Simulation summary

| Crystal | Symmetry | Method | Remark | Mixing enthalpy with respect to R-3m PdNi4 and R-3m PtNi4 [meV atom⁻¹] |
|---|---|---|---|---|
| monoclinic Ni12PtPd2 | C2/m, #12 | PBEsol | doubtful: it includes the strain energy of another functional's geometry | -2.074 |